YGaAl2N4 (Cm) was studied in GGA-PBEsol, where its formation energy from the elements equals -1.14 eV atom⁻¹.
monoclinic N$_{3}$Ta$_{5}$W (Cm, no. 8) was studied in GGA-PBE, where its theoretical electronic band gap equals 0.00 eV.
Within PET-OMAD-S (machine-learned potential), orthorhombic C$_{4}$LiSi$_{2}$ (Amm2, no. 38) is found to have a volume per atom of 12.1 Å³ per atom.
rhombohedral AlAuClP (R3m, no. 160) was studied in PBE+D3(BJ), where its volume per atom equals 19.3 Å³ per atom.
Within r²SCAN, monoclinic GeO$_{8}$TiZr$_{2}$ (Cm, no. 8) (20 GPa) is found to have a volume per atom of 11.9 Å³ per atom.
Within MACE-MPA-0 (machine-learned potential), CoCu3Al3 (Imm2) (+0.75% biaxial strain in the (100) plane) is found to have a volume per atom of 12.9 Å³ per atom.
Within PET-OMat-S (machine-learned potential), hexagonal AsF$_{2}$KSn$_{2}$ (P$\bar{6}$m2, no. 187) (2 GPa) is found to have a volume per atom of 21.9 Å³ per atom.
Within GGA-PBEsol, CdCrSe2 (R3m) (+2% uniaxial strain along [11-20]) is found to have a total magnetic moment per atom of 1.00 μB/atom.
monoclinic ordered Sn$_{0.125}$Ge$_{0.75}$Si$_{0.125}$ (Cm, no. 8) was studied in DFT-LDA, where its theoretical electronic band gap equals 0.00 eV.
rhombohedral LiNbSe$_{3}$ (R$\bar{3}$c, no. 167) (16 GPa) was studied in PET-OMAD-S (machine-learned potential), where its volume per atom equals 18.2 Å³ per atom.
Within GGA-PBEsol, monoclinic Cr$_{3}$Mo$_{3}$N$_{8}$Nb$_{2}$ (Pm, no. 6) (remark: not the ground state) is found to have a volume per atom of 9.5 Å³ per atom.
zinc-blende AlP (F-43m) (+1% biaxial strain in the (110) plane) was studied in GGA-PBEsol, where its volumetric mass density equals 2.319 g/cm3, its average nearest-neighbor distance equals 2.375 Å, its d$_{min}$(P–first shell) equals 2.375 Å, its distance from phosphorus to the furthest atom in its first coordination sphere equals 2.385 Å and its perpendicular strain ε$_{⊥}$ along the (110) normal equals -0.633 %. In experiments on unstrained AlP (cubic, F-43m), the density is 2.4 g/cm³ (300 K).
orthorhombic Nb$_{2}$Si$_{4}$TaTi (Pmm2, no. 25) was studied in SCAN, where its density of electronic states g(E) within roughly 0.2 eV on either side of the Fermi level equals 0.419 states/eV per atom.
trigonal Cd$_{6}$S$_{5}$Se (P3m1, no. 156) (+0.8% isotropic strain within the (10$\bar{1}$0) plane) was studied in GLLB-SC, where its theoretical electronic band gap equals 1.80 eV.
rhombohedral BrIPb (R3m, no. 160) (under biaxial strain of +2.4% in the (0001) plane, other dimensions fixed) was studied in HSE06@PBE, where its theoretical electronic band gap equals 3.17 eV.
Within r²SCAN, a free-standing 2D crystal of ordered Hf$_{0.75}$Zr$_{0.25}$Se$_{2}$ (uniaxial strain of +1.5% parallel to the shortest primitive vector) is found to have a theoretical electronic band gap of 0.92 eV.